Simulation summary

Al4InP3As2 [R3m, no. 160], under 3 GPa pressure by GFN1-xTB (tight binding) → volume 22 Å³/atom
InGa3Al4Sb8 [R3m] by DFT-HSE06 → calculated band gap 0.9 eV
AgTi [Pmma, no. 51] by PET-OMat-S (machine-learned potential) (remark: without LO-TO splitting) → highest zone-center phonon 202 cm-1
Sn2AsTe [R-3m] by DFT-r2SCAN → density of states within about 0.2 eV of the Fermi level 0.533 states/eV per atom, Drude plasma energy (mean over directions) 6.386 eV, Drude plasma energy (in the basal plane) 6.636 eV, Drude plasma energy (along c) 5.853 eV, resistivity times mean free path, ρλ (mean over directions) 10.85 10⁻¹⁶ Ω m², resistivity times mean free path, ρλ (in the basal plane) 10.14 10⁻¹⁶ Ω m²
GaAl2InAsSb3 [Pm, no. 6] by DFT-PBEsol → shear modulus (Hill average) 28.62 GPa, Young's modulus (Hill average) 72.89 GPa, highest zone-centre vibration of the computed cell 322.1 cm⁻¹, energy of mixing from InAl3AsSb3 and InGa3AsSb3 in the Pm structure -8.009 meV/atom, Poisson's ratio (Hill average) 0.274, Vickers hardness (empirical estimate) 4.321 GPa
MgScAuPt [P4mm] by DFT-HSE06 (remark: doubtful: it includes the strain energy of another functional's geometry) → formation energy -1.0 eV/atom
ZnRbAs [P-6m2, no. 187] by PET-OMat-S (machine-learned potential) → shear modulus (Hill average) 18.59 GPa, Young's modulus (Hill average) 45.73 GPa, elastic constant C11 83.88 GPa, elastic constant C12 23.39 GPa, elastic constant C13 6.59 GPa, elastic constant C33 37.97 GPa
GaSc3N4 [Pmmm, no. 47], (010)-plane biaxial strain: +0.8% by PBEsol0 → calculated smallest direct gap 2.164 eV
PtTiS2Se2 [P-3m1, no. 164], under 6 GPa pressure by rVV10 → density of states within about 0.2 eV of the Fermi level 0.249 states/eV per atom
CuV [Pmma, no. 51], at the lattice parameters of VPt by DFT-PBEsol → mean distance to the nearest neighbour 2.633 Å, mean distance from the Cu site to its 12 nearest neighbours 2.691 Å
LuScO4 [Cm] by HSE06+BSE (remark: doubtful) → binding energy of the lowest direct exciton 1.377 eV, energy of the lowest bright exciton 4.142 eV, refractive index at 589 nm with excitons 2.090
SnNiPtSc [F-43m, no. 216] by WC → density of states within about 0.2 eV of the Fermi level 0.584 states/eV per atom, mean Fermi velocity 4.575 10⁵ m/s
PtIr [R-3m, no. 166] by DFT-r2SCAN (remark: without LO-TO splitting) → highest zone-center phonon 203 cm-1
LaAsO4 [I41/amd], on the lattice of InAsO4 by DD-RSH-CAM → calculated smallest direct gap 9.246 eV
NiCu2SiSe2Te2 [C2, no. 5] by r2SCAN+rVV10 → formation energy -0.2 eV/atom
Ru4Sr2Si3Ge [Amm2, no. 38] by MACE-MPA-0 (machine-learned potential) → lowest optical phonon at the zone centre (negative if imaginary) 98.09 cm⁻¹
CdZnZrLu [I4/mmm, no. 139] by DFT-PBEsol → volume 21 Å³/atom
ZrMg3 [P4/mmm, no. 123] by WC → density of states within about 0.2 eV of the Fermi level 0.639 states/eV per atom, mean Fermi velocity 4.762 10⁵ m/s
GaRhS [Pmn21, no. 31], +2% strain along [010], no Poisson relaxation by PET-MAD-S 1.6 (machine-learned potential) → lowest optical phonon at the zone centre (negative if imaginary) 86.65 cm⁻¹
SrSiO3 [Pm-3m], at 5 GPa by r2SCAN+D4 (remark: without LO-TO splitting) → highest zone-center phonon 668 cm-1
AlAgNiZr [P-3m1, no. 164] by DFT-r2SCAN → resistivity from phonons at 300 K (in the basal plane) 27.95 μΩ cm, resistivity from phonons at 300 K (along c) 78.73 μΩ cm, electron-phonon coupling constant λ 0.340, electrons' mean free path at 300 K 5.905 nm
Cr3Si-type AlMo3 by DFT-r2SCAN → formation energy -0.3 eV/atom
AuPdRhZr [Pmmm, no. 47] by r2SCAN+SOC → volume 16 Å³/atom
GaRh2Mg [Fm-3m, no. 225] by PBEsol+DMFT → largest lasting moment of a d shell in the paramagnet 0.005 μB, largest instantaneous moment of a d shell 1.096 μB, mass enhancement of the quasiparticles 1.111